Computed values

Crystal  Symmetry  Case  Functional  Remark  Result
Si-N bond-breaking step in wet etching of hydrogen-rich nitride or polysilazane by water alone (cluster model SiH3-NHSiH3)  -  associative mechanism in pure water, 3 extra explicit H2O, alternative to the lowest-energy path found  ωB97M-V/C-PCM//B3LYP-D4  this method missed its lab check; ωB97M-V's Si-N barriers are far below those from measured etch rates  maximum Gibbs energy rise from the reactants or any minimum to a later transition state at 25 °C 114.0 kJ/mol
hexagonal osmium (Os)  P63/mmc, No. 194  unsupported (11-20) film with a thickness of 0.69 nm, made, thickness 5 ML, temperature 300 K, current direction [1-100]  PBEsol on rescaled r2SCAN geometries  not checked against measurements  width-normalized ballistic conductance at ΔEF = -0.2 eV 6.76 G₀/nm; width-normalized ballistic conductance at ΔEF = -0.1 eV 7.79 G₀/nm; width-normalized ballistic conductance at ΔEF = +0.1 eV 8.28 G₀/nm; width-normalized ballistic conductance at ΔEF = +0.2 eV 7.74 G₀/nm
H⁻ formation from gaseous RuH2(CO)2 by electron-induced ion-pair dissociation, leaving RuH(CO)2⁺  -  -  B2GP-PLYP-D3(BJ)//ωB97X-D3(BJ)  not checked against measurements  thermochemical onset at 0 K 9.84 eV
AlBr3* → AlBr2* + Br* on W(110)  -  -  harmonic transition-state theory on r2SCAN+rVV10//rev-vdW-DF2  the same calculation in rev-vdW-DF2 missed its lab check on barriers; a bond is so stretched that an adsorbate may be little more than its pieces  log10 of the reverse rate constant in s⁻¹ at 300 °C, per site at unit coverages 5.1
reaction of adsorbed MoO(NH)Cl to form adsorbed MoO(HCl)N at the molybdenum/nitrogen-terminated (001) face of beta-phase Mo2N  -  -  rev-vdW-DF2  this method missed its lab check  barrier height from the adsorbed reactant to the transition state 2.50 eV
monoclinic hafnium zirconate (HfZrO4)  Pc, No. 7  defect pair of a F substitutional on O and interstitial H, polar orthorhombic phase, Hf and Zr in alternate (001) planes, charge -1, spin 1/2, on the O site with 1 Hf and 2 Zr at a mean 2.11 Å, about C1 symmetry, nucleus: O with 2 Hf at 2.11 to 2.22 Å and 2 Zr at 2.15 to 2.27 Å, 2.15 Å from the atom with the most spin  r2SCAN on HSE06 geometries  this charge is never the stable one; in a test radical the isotropic part was over 25% off the all-electron value  ¹⁷O isotropic hyperfine coupling constant -4.63 MHz; oxygen-17 anisotropic hyperfine constant b, defined by A∥ = a + 2b -3.11 MHz
bare Ru(0001) surface relative to amorphous SiO2 with 4.1 OH nm⁻²  -  initial uptake of (1,3-cyclohexadiene)(p-cymene)ruthenium after the inhibitor acetic acid (100 Pa; a layer with a one-molecule gap in each cell wherever it stays), gas-phase precursor at a pressure of 10 Pa  transition-state theory on r2SCAN+rVV10 (no better than guessing on published processes)  this method missed its lab check on sticking probabilities; first steps on ideal surfaces, not a film's selectivity; one patch of a glass that a learned potential made; the limits are for a further step that takes 1 s or no time; the slab has a lower form; this approach missed its lab check on selectivity; uptake on Ru(0001) is rough; uptake on SiO2 is rough  lower bound on the base-10 logarithm of the uptake rate on Ru(0001) relative to SiO2 at 150 °C -10.3; lower bound on the base-10 logarithm of the uptake rate on Ru(0001) relative to SiO2 at 250 °C -8.3; upper bound for the uptake rate on Ru(0001) relative to that on SiO2, as log10, at 150 °C 2.7; upper bound for the uptake rate on Ru(0001) relative to that on SiO2, as log10, at 250 °C 4.7
reduced-density amorphous InGaZnO4 (ρ = 5.53 g cm⁻³)  -  In atom (neighbours O at 2.06, 2.11, 2.17 and 2.18 Å; nearest metal Ga at 3.01 Å; 1.95 Å from the defect) at an O vacancy (charge +1; the missing O was bonded to 3 In; nearest metals In at 1.9 Å, In at 2.0 Å, In at 2.6 Å, Ga at 2.9 Å and In at 3.1 Å)  HSE06 on r2SCAN geometries  a learned potential made the glass; this form is never the stable one in HSE06  s-orbital spin population in the atom's PAW sphere 0.056 electrons; p contribution to the atom's net spin in its projector augmented-wave (PAW) sphere 0.048 electrons; d contribution to the atomic spin moment inside the PAW sphere 0.014 electrons
clean Ir(111) surface  -  N atom (bonded to 2 C and Sn, and to Ir of the surface; one of 2 alike) of intact adsorbed Sn(NMe2)4, θ = 0.98 nm⁻²  r2SCAN on r2SCAN+rVV10 geometries  partly dissociated, with a bond stretched by over 18%; at best metastable, as a reacted form is lower  ground-state q_Bader(N) -1.13 e; final-state Bader charge of N, including the core-hole charge -1.14 e; adsorbate Bader electron gain in the core-hole state (overstates charge transfer) 0.76
process e⁻ + Ru(CO) → Ru⁻ + CO (DEA, gas phase)  -  -  B2GP-PLYP-D3(BJ)//ωB97X-D3(BJ)  not checked against measurements; an atom's spin-orbit lowering may be too small  thermochemical onset at 0 K 1.31 eV
wurtzite Al0.67Sc0.33N doped with Hf (12.5% of cation sites), charge-compensated by cation vacancies (4.17% of cation sites)  -  zero pressure, one Al24Sc16Hf6N48 SQS  DFT-PBEsol  the same calculation in r2SCAN+rVV10 missed its lab check  ε∞ (E ⊥ c) 5.86; high-frequency dielectric constant parallel to the c axis 6.41
cubic ruthenium monoaluminide (RuAl)  Pm-3m, No. 221  unsupported (111) film with a thickness of 0.78 nm, made, atomic layers: 9, termination: Al on both faces  RPBE on rescaled r2SCAN geometries  not checked against measurements  E − E_bulk per atom (0 K, μ of excess atoms set to that of metallic Al) 0.367 eV atom⁻¹; nominal-area surface energy γ (0 K, excess atoms at the chemical potential of bulk Al metal) 1.68 J/m2
amorphous In-Ga-Zn oxide (In:Ga:Zn = 2:1:3)  -  In atom (bonded to 6 O; 2.73 Å from the defect) at interstitial H (charge -1; as a hydroxyl; nearest metals Zn at 2.3 Å, Zn at 2.4 Å, Zn at 2.5 Å, In at 2.5 Å and Zn at 2.7 Å)  LAK on r2SCAN geometries  such values missed their lab check, which had only other elements; a learned potential made the glass; it may ionize in a larger cell; metals trap two of the electrons, and in HSE06 such forms are almost never as stable as charge +1; includes a lasting rearrangement of the glass  indium-115 quadrupolar coupling C_Q -124 MHz
bare Cu(111)  -  (cyclopentadienyl)tris(dimethylamido)hafnium adsorbed on a full inhibitor layer of acetic acid (bound by AcOH → C2H3O2* + ½ H2; 6.7 per nm²), 1.48 nm² cell, gas at 10 Pa  transition-state theory on r2SCAN+rVV10  not checked against measurements; with estimated vibrations  log10 of the equilibrium fractional coverage by the intact molecule at 250 °C, ignoring reactions -10.7
N-decorated O vacancy near the interface of amorphous HfO2 on amorphous In3GaZn2O8  -  at a depth of 0.5 Å in amorphous In3GaZn2O8 from interface 2  DFT-r2SCAN  one site in one model; the defect moves or rebonds away from this site; a lower structure may be missing; not checked against measurements  energy of reaction for passivation, atoms referenced to N2 molecules, Fermi energy at midgap of a-In3GaZn2O8 (negative = exothermic) 3.09 eV; passivation reaction energy at the midgap Fermi level of amorphous In3GaZn2O8, NH3 consumed and 3/2 H2 formed (negative if exothermic) 4.08 eV
SnO2 (P42/mnm) with F on 1.04% of the O sites (5.7×10²⁰ cm⁻³)  -  periodic array of neutral dopants, at the undoped r2SCAN lattice, no spin-orbit coupling  LAK on r2SCAN geometries  the same calculation in HSE06 missed its lab check  Fermi energy referenced to the VBM 2.997 eV; energy upshift ΔE of the fundamental absorption edge 0.941 eV; optical effective mass of the conduction electrons 0.352 m0; ħω_p 1.50 eV
clean Mo(110) surface  -  reaction Ru(EtCp)2 → Ru(EtCp)* + EtCp* (Ru(EtCp)2 = bis(ethylcyclopentadienyl)ruthenium), in-plane cell area 1.12 nm²  RPBE//r2SCAN+rVV10  r2SCAN+rVV10 missed its lab check on barriers; a higher saddle may lie on the way; crowded by its periodic images  saddle-point energy relative to the isolated reactants 0.56 eV
Si(100)-(2×1), with one NH2 and one H on each dimer, and every NH2 on the same side of the row  -  recoil ejection of H from the surface, H knocked outward at 0° to the surface normal, no atom higher, 1 H-N bond to the substrate, 1.18 nm² supercell at 0 K  PBEsol on r2SCAN geometries  the same calculation in r2SCAN missed its lab check on differences between elements' cohesive energies  single-point removal energy of neutral H with no geometry optimization 4.79 eV
dissociation of Al(CH3CH(CH2)CH3)2Br* into Al(CH3CH(CH2)CH3)2* and Br* on Al/Sc-terminated Al3Sc(111)  -  -  harmonic transition-state theory on r2SCAN+rVV10//rev-vdW-DF2  the same calculation in rev-vdW-DF2 missed its lab check on barriers; no saddle, as the path falls straight to the products  log10 k_fwd (s⁻¹) at 200 °C 12.3; log10 k_fwd (s⁻¹) at 300 °C 12.4; log10 k_fwd (s⁻¹) at 400 °C 12.5; log10 of the reverse rate constant in s⁻¹ at 300 °C, per site at unit coverages 10.4; log10 of the reaction probability per incident gas molecule at 300 °C 0.0
dried amorphous SiO2, with strained, exposed Si and 1.4 free OH per nm²  -  C atom (in C2H6Ga; bonded to 3 H and Ga; one of 2 alike) of reacted GaMe3 (split into C2H6Ga (on O) and CH3 (on Si)), coverage 0.69 per nm²  HSE06 ΔSCF on r2SCAN+rVV10 geometries  its lab check passed, but had no case like this; one small patch, and a learned potential made the glass; the surface is metastable, as it has a lower form; other products may be lower  C 1s core-electron binding energy (CEBE) from the adsorbate-free substrate's vacuum level on a scale anchored to one measured line 289.77 eV
bare Ru(0001)  -  reaction Ru(chd)(CO)3 → C9H7O3Ru* + H* (by C-H scission; Ru(chd)(CO)3 = tricarbonyl(1,3-cyclohexadiene)ruthenium) at a full inhibitor layer of ethanol (bound by EtOH → C2H5O* + ½ H2; 5.7 per nm²), 1.57 nm² cell, gas at 10 Pa  transition-state theory on r2SCAN+rVV10  not checked against measurements; an unconfirmed saddle; no path to this product was searched; the inhibitors move aside, over an unknown barrier; with estimated vibrations  lg(r_net / s⁻¹) per site, competing pathways excluded, T = 150 °C -18.2; lg(r_net / s⁻¹) per site, competing pathways excluded, T = 250 °C -15.5; lg(r_net / s⁻¹) per site, competing pathways excluded, T = 350 °C -13.6
amorphous In-Ga-Zn oxide (In:Ga:Zn = 1:3:2)  -  Zn atom (bonded to 4 O at 1.88 to 2.09 Å), defect-free, quenched sample 2  LAK on r2SCAN geometries  such values missed their lab check; a learned potential made the glass; the sign means little, as η is near 1  ⁶⁷Zn quadrupole coupling C_Q (eQV_zz/h) 24.0 MHz
an adlayer of SiH3 on Si-terminated tetragonal WSi2(112)  -  1.24 nm² cell  r2SCAN+rVV10//rev-vdW-DF2  not checked against measurements; the surface itself rearranges  average formation energy per adsorbed species at 8.0 per square nanometre, relative to SiH4 and H2 in the gas phase -0.42 eV
gas-phase dissociative ionization e⁻ + GeMe3(NHtBu) → GeMe3⁺ + NHtBu + 2 e⁻  -  -  ωB97M-V//ωB97X-D3(BJ)  not checked against measurements  thermochemical onset at 0 K 9.77 eV